Calculated properties

Formula; Case; Theory; Remark; Initial-state Ga 1s core-level shift (CLS) from the mean Ga binding energy in the defect-free film [eV]; Initial-state Ga 1s core-level binding energy shift relative to the same atom in the defect-free structure [eV]
InGaZnO₄ in the amorphous phase; "Ga atom (bonded to 4 O; 3.61 Å from the defect) at interstitial H (charge -1; as H on metal; nearest metals Zn at 1.6 Å, Zn at 1.7 Å, Zn at 3.0 Å, Ga at 3.1 Å and Zn at 3.2 Å)"; DFT (r2SCAN); "not checked against measurements; a learned potential made the glass; usually not the lowest form at this charge; without the cell's charged background, about 0.2 eV higher per unit of positive charge; with the core hole its sign may differ"; -0.15; -0.20
Ga₂O₃ in the amorphous phase; "Ga atom (bonded to 4 O; 3.84 Å from the defect) at interstitial H (charge +1; as a hydroxyl; nearest metals Ga at 2.3 Å, Ga at 2.6 Å, Ga at 2.7 Å, Ga at 2.8 Å and Ga at 2.9 Å)"; DFT (r2SCAN); "not checked against measurements; a learned potential made the glass; includes a lasting rearrangement of the glass; without the cell's charged background, about 0.2 eV higher per unit of positive charge; with the core hole its sign may differ"; 0.17; 0.06